Ti<sub>2</sub>N<sub>2</sub>O (Cmc2<sub>1</sub>, no. 36); SevenNet-0+D3(BJ) (machine-learned potential); G<sub>H</sub>: 24.50 GPa; Young's modulus E in the Hill approximation: 60.63 GPa; polycrystalline Poisson's ratio ν (Hill average): 0.237; polycrystalline P-wave velocity: 4.848 km s⁻¹; isotropic aggregate V<sub>S</sub>: 2.846 km s⁻¹; θ<sub>D</sub> from elastic constants: 378.0 K
tin tungsten oxide (SnWO<sub>5</sub>) (Pm, no. 6); GGA-PBE (remark: doubtful); harmonic mean of the directional hole effective masses: 2.183 mₑ
TaNbO5 (P21/m), +3.38% shear strain between [100] and [010]; GGA-PBEsol; harmonic mean of the directional hole effective masses: 2.279 mₑ; E<sub>strain</sub>: 2.840 meV atom⁻¹; shear stress σ<sub>s</sub>: 1.946 GPa
VW intermetallic (Cmmm, no. 65), +2% biaxial strain parallel to (001); GGA-PBEsol; calculated band gap E<sub>g</sub>: 0.00 eV
CuTe<sub>2</sub>Br, free-standing 2D crystal, same cell size and shape as CuTe<sub>2</sub>Cl; GGA-PBEsol; EA: 4.14 eV
Zn4S3O (Cm), -1.2% biaxial strain in the (010) plane; PET-OMAD-S (machine-learned potential); average volume per atom: 17.0 A^3/atom
lanthanum vanadium oxide (LaVO<sub>3</sub>) (Pnma, no. 62), NSP calculation; GGA-PBEsol (remark: doubtful: it includes the strain energy of another functional's geometry); energy difference E − E<sub>FM</sub> (reference initialized as FM): 106.8 meV per V atom
ordered Cd<sub>0.5</sub>Hg<sub>0.5</sub>BeS<sub>2</sub> (P3m1, no. 156); PBE+D3; effective mass of electrons: 0.19 mₑ
PbGeSe3 (Cm); PBEsol+D3(BJ) (remark: doubtful: it includes the strain energy of another functional's geometry); ΔH<sub>f</sub>: -0.16 eV atom⁻¹
ordered ZrS<sub>0.75</sub>SeTe<sub>0.25</sub> (Cm, no. 8), same cell size and shape as Mo<sub>4</sub>S<sub>3</sub>Se<sub>4</sub>Te; PBE+D3(BJ); calculated band gap E<sub>g</sub>: 0.00 eV
Cu<sub>6</sub>GaSn intermetallic (Pmm2, no. 25), +1.6% biaxial strain parallel to (001); r2SCAN meta-GGA (remark: doubtful: the k-mesh, or the interpolation on it, may be too coarse); density of electronic states g(E) within roughly 0.2 eV on either side of the Fermi level: 0.288 states/eV per atom
Au<sub>2</sub>CoAl intermetallic (P3m1, no. 156), at p = 2.5 GPa; optB88-vdW; density of electronic states g(E) within roughly 0.2 eV on either side of the Fermi level: 0.633 states/eV per atom; average band velocity magnitude at E<sub>F</sub>: 3.875 10⁵ m/s; spin polarisation of the electronic states near the Fermi level: -31.79 %; largest local magnetic moment (spin contribution): 1.056 μB